Formula & Case & Theory & Remark & Result \\
\hline
AlN (10$\bar{1}$0) bearing one F on every topmost Al atom and one H on every topmost N atom & recoil ejection of N from the surface, PKA: N with 4 N–Al bonds to the surface, depth from topmost atom: 2.47 Å, direction: outward normal, cell: 0.93 nm², temperature: 0 K & PBEsol on r²SCAN geometries & not checked against measurements & frozen-atom removal energy (to take neutral N far away with every atom frozen) 11.81 eV \\
chlorinated monoclinic HfO2(-111), with 2.3 terminal Cl and 6.9 bridging Cl per nm² & recoil ejection of O from the surface, kick along the outward normal to the O atom, which has 3 O-Hf bonds to the surface and lies 2.20 Å below the highest atom, 1.31 nm² cell at 0 K & HSE06 on r²SCAN geometries & not checked against measurements & frozen-atom removal energy (to take neutral O far away with every atom frozen) 8.88 eV \\
H-modified W(110) (7.1 H nm⁻² added to the bare surface) & recoil ejection of H from the surface, primary knock-on atom H in the topmost position, 3 H–W bonds to the slab, directed along the normal toward vacuum, 0.85 nm² cell, 0 K & r²SCAN+rVV10 on r²SCAN geometries & the same calculation in r2SCAN missed its lab check on differences between elements' cohesive energies & frozen-atom removal energy (to take neutral H far away with every atom frozen) 3.18 eV \\
ML MoS$_2$:O (O in place of S, 0.7 per nm²) & recoil ejection of MoO from the surface, whole-group outward normal kick of MoO (shared ligands counted), surface bonds 5 Mo-S + 2 O-Mo, Mo depth 1.63 Å below the highest atom, 1.40 nm² cell at 0 K & r2SCAN meta-GGA & not checked against measurements & frozen-atom removal energy (to take neutral MoO far away with every atom frozen) 15.27 eV \\